compound & symmetry & case & method & calculated band-gap energy [eV] \\
\hline
YPt$_2$In & P2$_1$/m & (100) slab, 10.5 Å thin film & DFT-PBEsol & 0.00 \\